First-principles data

TaHS2 in #194 by r2SCAN+rVV10 -> theoretical smallest direct band-gap energy Eg,dir 2.43 eV
K2Ca7 in P-3m1 by r2SCAN+rVV10 -> mean atomic volume 47 Å3/atom
SnIrRhTe in #31 by RPBE (remark: −0.41 eV on another face) -> RPBE adsorption energy of H -0.18 eV
La3Ni8P8 in P4/mmm, (001) surface by DFT (r2SCAN) (remark: on (001), nearest to P) -> DFT-r2SCAN reaction barrier for H2S dissociation starting from the free molecule and clean surface 0.33 eV, activation barrier Ea for H2S(ads) dissociation calculated with the r2SCAN functional 0.44 eV, r2SCAN transition-state energy for H2S dissociation 0.33 eV
KPO3 in #198 by DFT (r2SCAN) -> shear elastic modulus 11 GPa, Young's modulus E 29 GPa
Ni3Si2 in #63 by DFT (r2SCAN) -> incompressibility 208 GPa
orthorhombic PtSi in #62, (011) facet, sites: 2 by the study of adsorption in the RPA (on RPBE's orbitals and structures) -> RPA site-preference energy of CO (top minus best other site) -0.27 eV
Pd2Cu3Hg2 in Cmmm by DFT (r2SCAN) -> formation enthalpy -0.1 eV per atom